crystal; symmetry; system; method; remark; result
AlRu2P; Cmcm; (100)-oriented surface, film 7.7 angstroms in thickness; r2SCAN+rVV10; doubtful; D(E) averaged from about 0.2 eV below to about 0.2 eV above E_F 0.395 states/eV per atom
HgPt; -; (110)-oriented film, ≈8 Å thick, Hg → Mn substitution at the outermost Hg sites; DFT (r2SCAN); -; "D(E) averaged from about 0.2 eV below to about 0.2 eV above E_F 0.352 states/eV per atom; spin polarization near the Fermi level -27.22 %; maximum local spin moment 4.522 μB"
Sn4AuNi; P4/mmm; (101)-oriented surface, film 11.2 angstroms in thickness; DFT (r2SCAN); doubtful; D(E) averaged from about 0.2 eV below to about 0.2 eV above E_F 0.433 states/eV per atom
IrTaHf2; P4/mmm; -; HSEsol; -; "D(E) averaged from about 0.2 eV below to about 0.2 eV above E_F 0.590 states/eV per atom; mean Fermi speed 5.362 10⁵ m/s"
Au2YbSi2; -; (100)-oriented film, ≈11 Å thick, Au → Ag substitution at the outermost Au sites; DFT (r2SCAN); doubtful; D(E) averaged from about 0.2 eV below to about 0.2 eV above E_F 0.364 states/eV per atom
Ir3Ga2Al; P4/mmm; -; r2SCAN+SOC; -; D(E) averaged from about 0.2 eV below to about 0.2 eV above E_F 0.316 states/eV per atom
VW2GeSi5; I4mm; (110) surface, 9.0 Å film; r2SCAN+SOC; -; D(E) averaged from about 0.2 eV below to about 0.2 eV above E_F 0.568 states/eV per atom
RuVNb4; P4/mmm; (110)-oriented surface, film 11.2 angstroms in thickness; DFT (PBEsol); doubtful; D(E) averaged from about 0.2 eV below to about 0.2 eV above E_F 1.031 states/eV per atom
Mn4WNb; P-3m1; (10-10)-oriented surface, film 4.1 angstroms in thickness; DFT (PBEsol); doubtful; "D(E) averaged from about 0.2 eV below to about 0.2 eV above E_F 1.372 states/eV per atom; spin polarization near the Fermi level -7.05 %; maximum local spin moment 2.937 μB"
Al2Au4Sr3; C2/m; -; hybrid DFT (HSE06); -; D(E) averaged from about 0.2 eV below to about 0.2 eV above E_F 0.464 states/eV per atom
GaAuHf4N2; P-6m2; (11-20)-oriented surface, film 6.4 angstroms in thickness; hybrid DFT (HSE06); -; D(E) averaged from about 0.2 eV below to about 0.2 eV above E_F 0.451 states/eV per atom
Ta3W2Mo; P2/m; (100) surface, 11.2 Å film; DFT (r2SCAN); -; D(E) averaged from about 0.2 eV below to about 0.2 eV above E_F 0.893 states/eV per atom